First-principles data

[MS-PBEl] HfTi2C2N (I4mm, No. 107), (110) surface plane, film thickness 4.4 Å: work function = 2.84 eV
[HSE] Pt4Pd3 (Immm, No. 71), (010) surface plane, film thickness 9.8 Å: work function = 5.55 eV
[HSE] Sc2WBiO8 (Cmmm), (010) surface, 6.9 Å film (remark: doubtful): work function = 6.26 eV
[SG4] MgLaCuGa2 (I-4m2, No. 119), (100) surface plane, film thickness 6.4 Å: work function = 3.40 eV
[HSE] TiV4Pt5 (P4/mmm, No. 123), (110) surface plane, film thickness 7.6 Å: work function = 4.61 eV
[GGA-PBEsol] Ba2Y2Bi2S (I4/mmm, No. 139), (100) surface plane, film thickness 12.9 Å: work function = 2.71 eV
[DFT-LDA] BaV2CoO8 (P-3, No. 147), (10-10) surface plane, film thickness 13.4 Å: work function = 6.82 eV
[GGA-PBEsol] CaRh2B2 (Fddd, No. 70), (010) surface plane, film thickness 4.6 Å: work function = 4.28 eV
[vdW-DF-cx] YNi2SiP (I4mm), (100) surface, 3.9 Å film (remark: doubtful): work function = 3.90 eV
[r²SCAN] ordered CoGa0.8Al0.2 (P4/mmm, No. 123), (101) surface plane, film thickness 11.1 Å (remark: doubtful): work function = 4.16 eV
[r2SCAN+D3(BJ)-ATM] AlB2 (P6/mmm), (10-11) surface, 18.3 Å film (remark: doubtful): work function = 4.32 eV
[HSEsol] hcp Ru (P63/mmc), (10-11) surface, 6.1 Å film: work function = 5.01 eV; vs experiment: Ru (hexagonal close packed, P63/mmc): work function = 4.71 eV